Computed values

DD-PBE0 + transition-state theory with r²SCAN prefactors run on O-vacancy defect in low-density a-InGaZnO4 (5.24 g cm⁻³), independent structural model 7 with 168 atoms (remark: a learned potential made the glass; not checked against measurements; corrected for the glass's own relaxation; a lower path may be missing) finished: activation energy of diffusion for the defect in the +2 charge state, 100–400 °C = 1.49 eV, log10 of the diffusion pre-exponential factor D_0 in cm²/s, charge state +2, 100 to 400 °C = -0.3